According to DFT (r2SCAN), Pb2VO2(SeO3)2Cl (space group #4) has an incompressibility of 41 GPa.
According to DFT (r2SCAN), Rb3Au3In intermetallic (space group #12) has an incompressibility of 22 GPa.
According to DFT (r2SCAN), eta-Nb3Fe3N (space group Fd-3m) has an incompressibility of 217 GPa.
According to r2SCAN+rVV10, the magnesium nickel phosphide Mg2Ni3P (space group #166) has an incompressibility of 147 GPa.
According to r2SCAN+U, Li12Fe3Ge(HPO4)4(PO4)4 (space group #2) has an incompressibility of 71 GPa.
According to DFT (r2SCAN), MnPd2Cd intermetallic (space group #139) has an incompressibility of 135 GPa.
According to DFT (r2SCAN), RaGe7N10 (space group #7) has an incompressibility of 133 GPa.
At the r2SCAN+rVV10 level, the bismuth ruthenium telluride BiRuTe (space group #14) shows an incompressibility of 112 GPa.
At the DFT (r2SCAN) level, Sr2B2O5 (space group #14) shows an incompressibility of 78 GPa.
At the r2SCAN+rVV10 level, GeAs4Se4 (space group #164) shows an incompressibility of 42 GPa.
When BiVO4 (C2/c) is measured, the bulk modulus is 150 GPa. At the r2SCAN+rVV10 level, the bismuth vanadium oxide BiVO4 (space group #60) shows an incompressibility of 100 GPa.
At the r2SCAN+rVV10 level, Y4N2Te2S (space group C2/m) shows an incompressibility of 68 GPa.
At the DFT (r2SCAN) level, the rubidium indium telluride RbInTe2 (space group #140) shows an incompressibility of 18 GPa.
At the DFT (r2SCAN) level, SrZn7O8 (space group P3m1) shows an incompressibility of 130 GPa.
According to r2SCAN+rVV10, Li2MnZr6Cl15 (space group I4/mmm) has an incompressibility of 36 GPa.
According to DFT (r2SCAN), Y3Ni6Zn5 intermetallic (space group #71) has an incompressibility of 109 GPa.
According to DFT (r2SCAN), the silver gold selenide AgAuSe4 (space group #11) has an incompressibility of 32 GPa.
According to r2SCAN+rVV10, Ti2TcOs intermetallic (space group #225) has an incompressibility of 245 GPa.
According to r2SCAN+U, the niobium vanadium oxide Nb4VO12 (space group #1) has an incompressibility of 90 GPa.
According to r2SCAN+rVV10, the thulium indium telluride Tm2InTe (space group #63) has an incompressibility of 71 GPa.
At the DFT (r2SCAN) level, LaCu2In intermetallic (space group #225) shows an incompressibility of 79 GPa.
Measurements on CaTe (Fm-3m) find a bulk modulus of 41.8 GPa (rocksalt). At the DFT (r2SCAN) level, rocksalt CaTe (space group #225) shows an incompressibility of 40 GPa.
At the DFT (r2SCAN) level, TiWN2 (space group Pnma) shows an incompressibility of 316 GPa.
According to r2SCAN+rVV10, the calcium nickel phosphide Ca2Ni7P4 (space group #31) has an incompressibility of 146 GPa.
According to DFT (PBEsol), the iron aluminum silicide FeAl3Si2 (space group #60) has an incompressibility of 125 GPa.
At the DFT (r2SCAN) level, Hf7Mo(P2O7)8 (space group #1) shows an incompressibility of 29 GPa.
According to r2SCAN+U, the copper manganese iron oxide Cu8Mn7FeO16 (space group #2) has an incompressibility of 134 GPa.
According to DFT (r2SCAN), Y4Pt2GeAs (space group #6) has an incompressibility of 97 GPa.
At the r2SCAN+rVV10 level, the thorium nickel boride ThNi3B (space group #74) shows an incompressibility of 164 GPa.
At the DFT (r2SCAN) level, the yttrium nickel gallium silicide Y2NiGaSi5 (space group #38) shows an incompressibility of 95 GPa.
At the DFT (r2SCAN) level, full-Heusler ScPd2Sn shows an incompressibility of 138 GPa.
At the DFT (r2SCAN) level, Zr3TaFe8 intermetallic (space group #156) shows an incompressibility of 144 GPa.